Computed values

low-density a-InGaZnO<sub>4</sub> (ρ = 5.53 g/cm³), Ga atom (bonded to 4 O; 3.50 Å from the defect) at an O vacancy holding one H (charge +1; as H on metal; the missing O was bonded to 1 In, 1 Ga and 1 Zn; nearest metals Ga at 1.7 Å, Zn at 2.0 Å, In at 2.3 Å, Ga at 2.8 Å and Ga at 3.3 Å) by r2SCAN meta-GGA (remark: not checked against measurements; a learned potential made the glass; includes a lasting rearrangement of the glass; without the cell's charged background, about 0.2 eV higher per unit of positive charge; with the core hole its sign may differ) -> initial-state Ga 1s binding-energy shift (relative to its element's mean in the defect-free film) 0.32 eV, initial-state Ga 1s binding-energy shift (relative to the same atom without the defect) -0.03 eV